First-principles data

* TlTaH2Cl8 (P-1): r²SCAN + SOC magnitude of the valence-band spin splitting 0.00 meV, spin-splitting coefficient α_VB 0.00 eV Å, magnitude of the conduction-band spin splitting 0.00 meV, conduction-band spin-splitting coefficient α 0.00 eV Å
* tetragonal In4 Mg1 Sc3 (I4/mmm): DFT-r2SCAN 3d-projected local density of states at the Fermi level per eV per scandium atom 0.81, 5s-projected local density of states at the Fermi level per eV per indium atom 0.028, 5p-projected local density of states at the Fermi level per eV per indium atom 0.22
* PdPt5Sn2 (Pbam): DFT-r2SCAN D(E_F) 0.28 per eV per atom
* tetragonal Ho1 Rh2 Si2 (I4/mmm): DFT-r2SCAN ħω_p (intraband, unscreened) 4.40 eV, minimum Drude plasma frequency over polarization directions 3.79 eV, energy of the lowest-lying plasmon 17.02 eV, plasmonic quality factor −ε_1/ε_2 at 633 nm 0.15, solar absorptivity of the opaque material 42 %, visible light transmission (VLT) through a 10 nm film 29 %
* cubic Ge6 Ru7 U4 (Im-3m): DFT-r2SCAN main component V_zz of the EFG tensor at Ge 1.61 ×10²¹ V/m², germanium electric field gradient (EFG) asymmetry parameter 0.00, absolute value of eQV_zz/h at the germanium nucleus 7.65 MHz, highest pure quadrupole resonance frequency of germanium 1.27 MHz
* orthorhombic B3 H14 Li2 N1 (Pnma): DFT-HSE06 calculated band gap 7.83 eV
* tetragonal Au1 Sn1 Sr2 (P4/mmm): DFT-r2SCAN formation enthalpy -0.74 eV/atom
* Mg4Ag3In2 (C2/m): DFT-r2SCAN reflectivity for light of wavelength 450 nm 77 %, reflectivity for light of wavelength 550 nm 78 %, reflectivity for light of wavelength 633 nm 80 %, reflectivity for light of wavelength 650 nm 80 %
* monoclinic Cl5 Na1 Np1 Tl1 (C2/c): r²SCAN+rVV10 hole band mass in a direction inclined at 4° to [001] 5.2 m₀, hole effective mass at 4° from the normal to the bc plane 34 m₀
* wurtz-stannite Cu2MgSiSe4: DFT-r2SCAN ⟨q_Bader⟩(Cu) 0.42 e, ⟨q_Bader⟩(Mg) 1.65 e, ⟨q_Bader⟩(Si) 2.13 e, ⟨q_Bader⟩(Se) -1.15 e
* monoclinic Te3 Zr2 (P2_1/m): r²SCAN+rVV10 solar absorptivity of the opaque material 58 %, visible light transmission (VLT) through a 10 nm film 42 %, width of the energy range where the principal components of Re ε differ in sign 0.00 eV, mean interband ε″ (800–2500 nm) 24
* orthorhombic Al1 Au2 Ca1 (Pnma): DFT-r2SCAN B_0 79 GPa
* trigonal Ag1 F6 Hf1 Na1 (P-31c): DFT-r2SCAN average Bader volume per Na atom 8.2 Å³, average Bader volume per Ag atom 21.1 Å³, average Bader volume per Hf atom 9.8 Å³, average Bader volume per F atom 16.5 Å³
* tetragonal Hf1 Mg1 Sb1 (P4/nmm): DFT-r2SCAN D(E_F) 0.23 per eV per atom
* Ra2Am(BO3)2 (C2/m): DFT-r2SCAN magnetization 0.48 T, degree of spin polarisation at the Fermi energy 97 %
* cubic Co1 Mn7 (Im-3m): DFT-r2SCAN 3d-projected local density of states at the Fermi level per eV per manganese atom 0.70, 3d-projected local density of states at the Fermi level per eV per cobalt atom 0.39